Computed values

formula; space group; method; holes' distance to the next band at their edge [eV]
Mg2NbN3; C2/m; a calculation of effective masses (r2SCAN on HSE06's structure, without spin-orbit coupling); 0.01
ordered Ga0.5Al0.5P; P-4m2, tetragonal; a calculation of effective masses (r2SCAN on HSE06's structure, without spin-orbit coupling); 0.00
phe-BeP2N4; -; a calculation of effective masses (r2SCAN on HSE06's structure, without spin-orbit coupling); 0.76